r2SCAN meta-GGA predicts that K2LiBi (Cmcm, #63) has a calculated band gap of 0.79 eV.

HSE06 hybrid DFT gives aluminium nitride (AlN) (P4_2/mnm, #136) (+2% biaxial strain parallel to (110)) a calculated band gap of 4.93 eV. As measured, unstrained AlN (wurtzite, P63mc) has a band gap of 6.2 eV (300 K, direct).

PBEsol+D3(BJ) predicts that Sb2Se2Te (R-3m, #166) (shear strain of +4.5% between the [11-20] and [0001] directions) has a calculated band gap of 0.00 eV.

DFT (PBEsol) predicts that La3InS6 (R3, #146) has a calculated band gap of 1.91 eV.

DD-RSH-CAM+SOC gives barium hexafluorostannate (BaSnF6) (R-3m, #166) ([11-20] axis strained uniaxially by +2%) a calculated band gap of 11.88 eV.

DD-r²SCANH predicts that CuAlSTe (I212121) has a calculated band gap of 1.99 eV.

GW (G0W0 from r²SCAN) predicts that LiAgGa2S4 (I-42m, #121) (+1.2% biaxial strain parallel to (001)) has a calculated band gap of 2.84 eV.

HISS predicts that Hg2SeTe (R3m, #160) (in the unit cell of Cd2SeTe) has a calculated band gap of 0.00 eV.